{"compound": "amorphous SiO2 with one OH group per six Si atoms (Si36O75H6 model)", "system": "reaction Si-O + HBr → Si-Br + H-O of one molecule with one Si-O bond, transition-state structure at one low-product-energy Si–O bond of 1.61 Å, attacked Si with 4 O neighbours, leaving O with 2 Si neighbours, bond angle 141° to it at the leaving O", "method": "r²SCAN+rVV10", "remark": "the glass is a bond-switching model", "distance from the attacked Si to the leaving O [Å]": 1.80, "distance from the attacked Si to the molecule's Br [Å]": 2.72, "distance from the molecule's Br to the transferred H [Å]": 1.98, "distance from the leaving O to the transferred H [Å]": 1.05}